r2SCAN+rVV10 run on Cs2Cu2PaSe4 in C2/m finished: largest magnetic moment from the spin density integrated over an atomic sphere = 0.98 μB
r2SCAN+rVV10 run on Cm6OsBr10 in P-1, No. 2 finished: largest magnetic moment from the spin density integrated over an atomic sphere = 6.82 μB